Simulation summary

C<sub>14</sub>H<sub>18</sub>Br<sub>2</sub>N<sub>2</sub>Pd (P-1), at 2 GPa; r2SCAN+D3(BJ); calculated minimum vertical band gap: 2.604 eV
Cu<sub>4</sub>Ba<sub>2</sub>SrCaBi<sub>4</sub> (C2/m); PBEsol; Debye temperature from elastic constants: 215.9 K
C12H11Cl3CoN6 (P-1); PBEsol+DMFT; largest paramagnetic-state d-shell local moment at long times: 2.836 Bohr magnetons; largest unscreened (instantaneous) d-shell local moment: 2.868 Bohr magnetons
Pd<sub>2</sub>Ni<sub>2</sub>GeTi (P4mm); PET-OMat-S (machine-learned potential) (remark: without LO-TO splitting); highest phonon wavenumber at q = 0 (without LO–TO splitting): 286 cm-1
WMo<sub>2</sub>S<sub>2</sub>Se<sub>2</sub>Te<sub>2</sub> (P3m1), -3% biaxial strain in the (0001) plane, other dimensions held; PET-OMat-S+D3(BJ) (machine-learned potential); energy difference ΔE with respect to the unstrained lattice: 28.04 meV per atom; ⟨σ<sub>∥</sub>⟩ (tension positive): -7.464 GPa
FePt<sub>2</sub>Ni (P2/m); LDA; V/N: 12.9 Å³/atom
Ba<sub>2</sub>NiLi<sub>3</sub>Si<sub>2</sub> (P3m1); MACE-MPA-0 (machine-learned potential); Hill-averaged shear modulus G<sub>H</sub>: 17.49 GPa; polycrystalline Young's modulus (Hill): 45.63 GPa; C11: 84.16 GPa; C12: 26.06 GPa; C13: 17.21 GPa; C33: 65.45 GPa
Nb3CrAl2Si2 (P3m1); PET-OMat-S (machine-learned potential); Hill-averaged shear modulus G<sub>H</sub>: 58.04 GPa; polycrystalline Young's modulus (Hill): 152.0 GPa; C11: 168.1 GPa; C12: 98.79 GPa; C13: 119.9 GPa; C33: 198.3 GPa